gas-phase abstraction Rh(EtCp)(chd) + CH3 → Rh(cyclo[C(CH2CH2)CHCHCHCH])(chd) + CH4, chd: 1,3-cyclohexadiene by ωB97X-D3(BJ) => Hirshfeld charge on the Rh in the first product 0.33 e, C-H distance (new bond in the second product) 1.10 Å, C-H Mayer bond order (new bond in the second product) 1.00, Hirshfeld charge on the C in the second product -0.17 e